With r²SCAN, we obtain for Li4AgGe (space group Cmcm) a permittivity at 633 nm (ε1) of -6.0 and a permittivity at 633 nm (ε2) of 15. With r²SCAN, we obtain for Sc2RuZnC (space group P4/mmm) a permittivity at 633 nm (ε1) of 1.1 and a permittivity at 633 nm (ε2) of 20. Calculations on ThIrBC (space group P4/nmm) with r²SCAN yield a permittivity at 633 nm (ε1) of 6.7 and a permittivity at 633 nm (ε2) of 18. Calculations on YB4 (space group P4/mbm) with r²SCAN yield a permittivity at 633 nm (ε1) of 1.3 and a permittivity at 633 nm (ε2) of 7.4.